Computed values

Crystal & Method & Remark & Result \\
\hline
Cu (111) (Fm-3m)/Ti2AlC (0001) (P63/mmc) junction & r2SCAN+rVV10 & - & interface separation energy 4.23 J/m^2; shortest interatomic distance across the interface 2.44 Å; contact potential across the interface 0.0828 eV \\
Ca (100) (Fm-3m)/TaC (100) (Fm-3m) junction & r2SCAN+rVV10 & - & interface separation energy 1.40 J/m^2; shortest interatomic distance across the interface 2.54 Å; contact potential across the interface -0.736 eV \\
Na2S (111) (Fm-3m)/KErS2 (0001) (R-3m) junction & r2SCAN+rVV10 & - & interface separation energy 0.716 J/m^2; shortest interatomic distance across the interface 2.84 Å; potential step due to the interface dipole 2.47 eV \\
Cu2SnTe3 (010) (Imm2)/Ba2BiSbO6 (10-14) (R-3) junction & r2SCAN+rVV10 & this method failed a lab check: work of separation & interface separation energy 0.476 J/m^2 \\